Computed values

| formula | space group | case | functional | remark | result |
|---|---|---|---|---|---|
| clean copper (111) surface | - | HfCl4 adsorbed on a full inhibitor layer of benzenethiol (bound by PhSH → C6H5S* + ½ H2; 5.4 per nm²), less one molecule per cell,, 1.48 nm² cell | optB88-vdW//r2SCAN+rVV10 | not checked against measurements | molecular adsorption energy (negative if bound) -0.45 eV |
| the gas-phase ligand exchange MoH2Cp2 + Zn(C2H5)2 → MoH(C2H5)Cp2 + ZnH(C2H5) | - | - | PW6B95-D3(BJ)//ωB97X-D3(BJ) | not checked against measurements; part of the path wasn't followed, so the barrier may be higher | singlet TS enthalpy at 298 K with respect to the isolated reactants 144.0 kJ/mol |
| isolated neutral Cr–La atom pair | - | lowest electronic state found, positive if the La end is positive | scalar-relativistic r2SCAN | - | dipole moment function μ(R) at R = 2.2 Å 3.04 D |
| AlB2 | P6/mmm | r2SCAN structure | DFT-PBEsol | - | a-axis ρ₀λ figure of merit in the constant-mean-free-path approximation 10.7 ×10⁻¹⁶ Ω m²; resistivity–mean free path product for transport along c, constant-λ approximation 6.68 ×10⁻¹⁶ Ω m²; product of bulk resistivity and electron mean free path ρ0λ (constant λ, conductivity averaged over directions) 8.93 ×10⁻¹⁶ Ω m² |
| HZO (HfZrO₄) | P2₁ | substitutional copper on the zirconium site (Cu_Zr), an ordered alloy | hybrid DFT (HSE06) | this method missed its lab check on levels | photoluminescence linewidth at room temperature for recombination of a valence-band hole with the defect in charge state -3 0.78 eV |
| CHNH₂* on Si-terminated TiSi₂(021) (C49 phase, cell with a < c < b) | - | - | rev-vdW-DF2 | - | shortest C-Si distance (adsorbate C, surface Si) 1.82 Å; shortest C-Ti distance (adsorbate C, surface Ti) 2.30 Å; shortest N-Ti distance (adsorbate N, surface Ti) 2.28 Å; length of the C–H bond in the adsorbed state 1.09 Å; length of the C–N bond in the adsorbed state 1.39 Å; maximum N-H bond length within the adsorbate 1.03 Å |
| clean RuAl(110) | - | surface Ru atom (bonded to H, 6 Al and 4 Ru, and to C and Ru of the adsorbate; 0.1 Å above the adsorbate-free surface's top heavy atom) beside intact adsorbed Ru(EtCp)2, coverage 1.00 per nm² | r2SCAN+rVV10 | partly dissociated, with a bond stretched by over 18%; at best metastable, as a reacted form is lower | Ru–Ru(adsorbate) bond length 2.89 Å |
| Al on Ru's site in amorphous Ru72B28 | - | mean over sites | PBEsol on r2SCAN geometries | not checked against measurements; a learned potential made the glass; sites were chosen for an easy hop of the host's atom | energy barrier for hopping into an adjacent Ru vacancy 0.30 eV |
| In-Ga-Zn oxide (amorphous, 1:1:4 metal atomic ratio) | - | O atom (bonded to 1 In and 3 Zn; 2.66 Å from the defect) at an O vacancy (charge 0; the missing O was bonded to 4 Zn; nearest metals Zn at 1.5 Å, Zn at 1.8 Å, Zn at 1.9 Å, Zn at 2.8 Å and Zn at 3.3 Å) | HSE06 on r2SCAN geometries | such values missed their lab check; a learned potential made the glass | ¹⁷O quadrupole coupling constant (C_Q) 1.76 MHz |
| Si(100)-2×1 with both atoms of every dimer capped by a single H | - | reaction Si-H* + SiHCl3 → Si-SiHCl2* + HCl (ligand exchange on a hydrogen-ended surface), 1.18 nm² cell | r2SCAN+rVV10 | - | ΔZPE‡ (transition state minus adsorbed state) -0.08 eV; ZPE contribution to the saddle-point energy relative to the separated reactants -0.06 eV; ZPE shift of the initial-state adsorption energy (before reaction) 0.01 eV; zero-point correction to ΔE_rxn, from the separated reactants to the separated products -0.05 eV |
| amorphous SiO2 with 4.1 OH per nm² | - | pinacolborane adsorbed, 1.45 nm² cell | transition-state theory on HSE06-D3(BJ)//r2SCAN+rVV10 | not checked against measurements; one patch of a glass that a learned potential made; the slab has a lower form | Arrhenius activation energy for molecular desorption (250 °C) 0.96 eV; log10(k_des/s⁻¹) for molecular desorption at 150 °C 5.8; log10(k_des/s⁻¹) for molecular desorption at 250 °C 8.0; log10(k_des/s⁻¹) for molecular desorption at 350 °C 9.5; log10(k_des/s⁻¹) for molecular desorption at 450 °C 10.6 |
| B-substituted wurtzite AlN (4.17% cation-site substitution) | - | (0001) film at -1% biaxial strain, one quasi-random Al46B2N48 cell | DFT-PBEsol | not checked against measurements | piezoelectrically stiffened longitudinal sound velocity along the c axis 11.15 km s⁻¹ |
| reactant-complex minimum on the gas-phase potential energy surface for the oxidative addition RhCl(CO)₂ + SiH₂Cl₂ → RhH(SiHCl₂)Cl(CO)₂ | - | singlet | ωB97X-D3(BJ) | - | entropy change from the isolated reactants at 298 K and 1 bar -169.6 J/(mol K); additional inter-reactant Rh–Cl bond distance 2.43 Å; Mayer bond order of the additional Rh–Cl bond between the two reactants 0.40; additional inter-reactant Cl–Si bond distance 2.85 Å; Mayer bond order of the additional Cl–Si bond between the two reactants 0.23; Hirshfeld charge of the first reactant fragment -0.07 e |
| reaction 1/2 CoSi(s) + Si2Cl6(g) → 1/2 CoSi2(s) + 3/2 SiCl4(g) | - | - | r2SCAN+rVV10//rev-vdW-DF2 | not checked against measurements | electronic energy of reaction -0.28 eV; free energy of reaction, ΔGr, at 200 °C and a partial pressure of 1 bar for each gas -0.55 eV; free energy of reaction, ΔGr, at 300 °C and a partial pressure of 1 bar for each gas -0.59 eV; free energy of reaction, ΔGr, at 400 °C and a partial pressure of 1 bar for each gas -0.64 eV |
| clean ruthenium (0001) surface | - | reaction Hf(OtBu)4 → C16H35HfO4* + H* (by C-H scission; Hf(OtBu)4 = tetrakis(tert-butoxo)hafnium) at a full inhibitor layer of 3-hexyne (bound by hexyne → C6H9* + ½ H2; 3.2 per nm²), 1.57 nm² cell | optB88-vdW//r2SCAN+rVV10 | not checked against measurements; the inhibitors move aside, over an unknown barrier | final-state energy with products adsorbed, relative to reactants at infinite separation 0.58 eV |
| adsorbate-free Pt(111) | - | C atom (in C10H9Ru; bonded to 2 C and Ru, and to Pt of the surface) of the adsorbed product of the step RuCp2 → C10H9Ru* + H* (RuCp2 dissociates at a C-H bond of a ring), coverage 0.94 per nm² | RPBE ΔSCF on r2SCAN+rVV10 geometries | not checked against measurements; the program warned about the relaxation's electronic state; the product may have lower forms | C 1s core-electron binding energy shift (ΔCEBE) from C attached to H, 2 C and Ru in an isolated RuCp2 molecule after adding the work function of the surface without adsorbate -0.19 eV |
| reaction VO(OH)₂(g) + e⁻ → V(OH)₂(g) + O⁻(g) | - | - | B2GP-PLYP-D3(BJ)//ωB97X-D3(BJ) | not checked against measurements | thermochemical onset at 0 K 4.89 eV |
| In-Ga-Zn oxide (amorphous, 1:3:2 metal atomic ratio) | - | O atom (neighbours Ga at 1.96 Å (which has 5 O), Zn at 1.97 Å (4 O), Zn at 1.98 Å (5 O), Zn at 2.06 Å (4 O); 3.55 Å from the defect) at an O vacancy (charge 0; the missing O was bonded to 1 In, 1 Ga and 2 Zn; nearest metals Ga at 1.4 Å, Zn at 1.4 Å, In at 2.5 Å, Zn at 2.7 Å and Zn at 3.4 Å) | r2SCAN with half a core hole | such values missed their lab check; a learned potential made the glass | O K-edge XANES onset shift (same atom, with defect minus without) -0.06 eV; change in oxygen K-edge X-ray absorption centroid energy from that of the same atom without the defect 0.09 eV |
| the aqueous cleavage of the Ge-H bond of GeH(GeH3)2-H (a cluster model of germanium) by two HF | - | 3 further explicit waters, etchant at 1 mol/L, its parts already together, direct path with no adduct | B3LYP-D4/C-PCM | this method missed its lab check; ωB97M-V's barriers for Ge and SiGe are far above those from measured etch rates | rise in G at 25 °C evaluated between the same two points as the ωB97M-V barrier 137.1 kJ/mol |
| amorphous InGaZnO4 (cooled at 3 K/ps) | - | In atom (bonded to 6 O; 3.92 Å from the defect) at an O vacancy holding one H (charge -1; as H on metal; the missing O was bonded to 2 In and 1 Zn; nearest metals In at 1.8 Å, In at 1.8 Å, Zn at 2.0 Å, Ga at 3.0 Å and Ga at 3.4 Å) | DFT (r2SCAN) | not checked against measurements; a learned potential made the glass; metals trap two of the electrons, and in HSE06 such forms are almost never as stable as charge +1; without the cell's charged background, about 0.2 eV higher per unit of positive charge; with the core hole its sign may differ | ΔEB(In 1s, initial state) with respect to the pristine-film In average -0.10 eV; initial-state ΔBE(In 1s) vs. the same atom without the defect 0.02 eV |
| adsorbed CF₄ on bare Mo(110) | - | coverage 0.89 per nm², intact | r2SCAN+rVV10 | - | distortion energy of the surface on adsorption 0.00 eV; E(adsorbate in adsorbed geometry) − E(relaxed free adsorbate) 0.00 eV; adsorbate-surface interaction energy E_int at the adsorbed geometry -0.21 eV; nonlocal dispersion component of E_ads -0.17 eV; change in vibrational zero-point energy (ZPE) due to adsorption 0.01 eV; highest normal-mode wavenumber of the adsorbate in the harmonic approximation 1244 1/cm |
| Ni substituting for Si at the asymmetric 104° grain boundary (2 -3 5)/(-1 0 -1) in MnP-type NiSi | - | lowest arrangement found, 6.33 antisite atoms per nm² | r2SCAN + Landauer transport | this method missed its lab check on pure metals' clean boundaries; includes any change in the boundary's own structure; may depend on the cell's size; may not be converged | solute-induced increase in specific grain boundary resistance 0.78 fΩ m² |
| conversion of Mo(NH₂)F₅* and H* to Mo(NH₂)F₄* and HF* on the mixed Mo–N termination of β-Mo₂N(001) | - | - | optB88-vdW//rev-vdW-DF2 | the same calculation in rev-vdW-DF2 missed its lab check | E_act vs. separately adsorbed reactants 1.14 eV |
| isolated neutral K–Ge atom pair | - | lowest electronic state found, spin-unrestricted | scalar-relativistic MP2 | unlike r2SCAN's | N↑ − N↓ at 0.3 Å separation 1 |
| monoclinic gallium oxide | - | interstitial nitrogen (Nᵢ), net spin 1 μB at charge 0 and 0 μB at charge -1, in a metastable form at charge -1 | r2SCAN + one-dimensional multiphonon theory with HSE06 coupling | a lower electronic state was found; the host also self-traps holes; other routes probably dominate; such values missed their lab check badly, and real capture can be far faster | σp (direct multiphonon, 300 K, q = -1) 1.7e-19 cm² |
| ZrO₂ in the tetragonal P42/nmc structure with Al replacing 6.25% of the cations, charge-balanced by vacancies on 1.56% of the O sites | - | clamped to the polar phase's (001) plane at -3% biaxial strain, in its own lowest orientation, one quasi-random Zr30Al2O63 cell | DFT-PBEsol | not checked against measurements | smallest pseudocubic lattice constant 4.882 Å; median of the three pseudocubic lattice parameters 5.083 Å; longest pseudocubic axis 5.226 Å |
| 4H-silicon carbide | P6₃mc | substitutional boron on the carbon site paired with substitutional fluorine on the carbon site (B_C–F_C), 4H polytype, charge +1, spin 1/2, on the quasi-cubic site of C and the quasi-cubic site of C, about C1 symmetry, nucleus: Si with 4 C at 1.87 to 1.89 Å, 2.91 Å from the atom with the most spin | r2SCAN on HSE06 geometries | this charge is never the stable one | ∫(ρ↑ − ρ↓) dV over the atom's Voronoi cell 0.018 electrons |
| P21/c ZrO₂ co-doped with 12.5% V on the cation sublattice and 6.25% N on the anion sublattice | - | stress-free, one quasi-random Zr28V4O60N4 cell | DFT-PBEsol | not checked against measurements | smallest pseudocubic lattice constant 5.105 Å; median of the three pseudocubic lattice parameters 5.150 Å; longest pseudocubic axis 5.332 Å |
| Ru₂Al₃ | I4/mmm | interstitial oxygen (Oᵢ) | PBEsol + defect scattering theory | not checked against measurements | orientationally averaged specific residual resistivity (dilute limit) 23.9 μΩ cm per at.% |
| non-crystalline TiO₂ with 4.1 surface OH groups per square nanometer | - | reaction O-[C4H12NSi]* + MoCl5 → O-MoCl4* + [C4H12NSi]Cl* at a full inhibitor layer of bis(dimethylamino)dimethylsilane (bound by SiMe2(NMe2)2 + H* → SiC4H12N* + C2H7N; 2.0 per nm²), 1.46 nm² cell, gas at 10 Pa | transition-state theory on rev-vdW-DF2//r2SCAN+rVV10 | not checked against measurements; one patch of a glass that a learned potential made; the adsorbed precursor is ionized, so this holds only at about one per cell; with estimated vibrations | log10(k/s⁻¹) from the adsorbed state at 400 °C 5.4 |
| gaseous BCl3(NMe3) | - | name: trichloro(trimethylamine)boron | ωB97M-V//ωB97X-D3(BJ) | not checked against measurements; the ion is at best metastable; a dipole-bound anion wouldn't show in this basis | adiabatic electron affinity for forming the anion as weakly bound fragments -0.71 eV |
| clean tungsten (110) surface | - | reaction MoO2Cl2 → MoO2Cl* + Cl* at a full inhibitor layer of butylphosphonic acid (bound by BuPO3H2 → PC4H10O3* + ½ H2; 5.4 per nm²), 1.48 nm² cell, gas at 10 Pa | transition-state theory on r2SCAN+rVV10 | not checked against measurements; a product has no bond to the surface, and might desorb; an inhibitor lifts off the surface, over an unknown barrier; from a constrained structure, not a true saddle; includes a rearrangement of the surface; the adsorbed precursor is ionized, so this holds only at about one per cell; the inhibitors move aside, over an unknown barrier; the product can fall back, so it assumes a further step that takes 1 s; the top may be a constrained point on the way into the layer; with estimated vibrations | log10 of net reaction events per site per second at 250 °C, disregarding competing reactions -7.7; log10 of net reaction events per site per second at 400 °C, disregarding competing reactions -9.0; log10 of net reaction events per site per second at 550 °C, disregarding competing reactions -9.9 |